(101̄1)-oriented La₂Pd₆Sn surface [P3̄m1, no. 164], 7.7 Å thin film by mBEEF (remark: doubtful: it includes the strain energy of another functional's geometry) → γ_surf 0.99 J/m²
(100)-oriented tetragonal CsAuBr₃ perovskite surface, 15.3 Å thin film by r2SCAN meta-GGA → γ_surf 0.14 J/m²
(100)-oriented Ir₃Rh surface [I4/mmm, no. 139], 5.7 Å thin film by r2SCAN meta-GGA → γ_surf 3.03 J/m²
(112̄0)-oriented BaThSb₂ surface [R3̄m, no. 166], 9.2 Å thin film by PBEsol+SOC (remark: doubtful: it includes the strain energy of another functional's geometry) → γ_surf 0.84 J/m²